Li3TlCl6 in C2/m
functional: r2SCAN meta-GGA
remark: without LO-TO splitting
highest optical phonon frequency at Γ: 325 cm-1

AgHgGaSe$_{3}$ in C222$_{1}$
functional: r2SCAN with spin-orbit coupling
r2SCAN spin splitting at the valence band maximum: 104 meV
valence-band-edge Rashba constant calculated with r²SCAN: 0.59 eV Å
uniaxial share of the spin texture around the valence band maximum, calculated with r2SCAN: 77 %
overall weight of one spin axis in the VB-edge spin texture with the r2SCAN meta-GGA: 64 %
r²SCAN spin-splitting energy ΔE at the CBM: 0.000 meV

Sr4In2N in I41/amd
functional: r2SCAN+rVV10
enthalpy of formation: -0.67 eV atom⁻¹

Nb2BN in Cmcm
functional: PBEsol, quasi-harmonic to first order
GGA-PBEsol mean Grüneisen coefficient at 300 K: 1.81
coefficient of linear thermal expansion parallel to the a axis at 300 K calculated with PBEsol: 7.8 ×10⁻⁶ K⁻¹
b-axis coefficient of thermal expansion α$_{b}$ at 300 K calculated with PBEsol: 3.8 ×10⁻⁶ K⁻¹
CTE ∥ c at 300 K (PBEsol): 5.9 ×10⁻⁶ K⁻¹

ScAl$_{2}$C$_{2}$ in P$\bar{3}$m1
functional: r2SCAN meta-GGA
mass density: 3.51 g cm⁻³
energy above the convex hull of competing phases: 90 meV atom⁻¹
E$_{coh}$: 5.73 eV atom⁻¹

wurtz-stannite AgCd2GaSe4 in Pmn21
functional: r2SCAN+rVV10
electron band mass: 0.11 m0

rhombohedral cesium germanium chloride in R3m
functional: HSE06 hybrid DFT
calculated min. direct gap: 2.43 eV

Sc$_{2}$WO$_{6}$ in P4$_{2}$/mnm
functional: r2SCAN meta-GGA
mass density: 5.82 g cm⁻³
E$_{coh}$: 6.87 eV atom⁻¹

In$_{2}$Bi in P6$_{3}$/mmc
functional: r2SCAN+rVV10
mass density: 8.58 g cm⁻³
energy above the convex hull of competing phases: 48 meV atom⁻¹
E$_{coh}$: 2.59 eV atom⁻¹
electronic DOS g(E$_{F}$): 0.42 per eV per atom

GeBrF in Pnma
functional: r2SCAN meta-GGA
enthalpy of formation: -1.33 eV atom⁻¹

NiHg in Pm$\bar{3}$m
functional: r2SCAN meta-GGA
enthalpy of formation: 0.23 eV atom⁻¹

Mg$_{2}$PoI$_{2}$ in R$\bar{3}$m
functional: r2SCAN meta-GGA
electronic part of the relative permittivity at the r²SCAN level: 5.63